When C on Si's site near the interface of nitrided SiO2 on 4H-SiC(11-20) (0.9 Å into the 4H-SiC from interface 2, at a site bonded to 1 C + 2 N + 1 O) is calculated with hybrid DFT (HSE06) (remark: one site in one model; this method missed its lab check; includes rebonding), the vertical charge transition level (charge +1 to 0) above the valence-band maximum of 4H-SiC is 1.73 eV, the relaxation energy after the vertical transition from charge +1 to 0 is 1.73 eV and the configuration-coordinate difference ΔQ between the +1 and 0 charge states is 3.4 amu^½ Å.